According to MACE-MPA-0 (machine-learned potential), Mn3V3Si2 (No. 224) (remark: doubtful: the cell and its end members may not have kept one structure) has an alloy formation enthalpy from the Fm-3m parent compounds Mn3Si and V3Si of 25.41 meV per atom.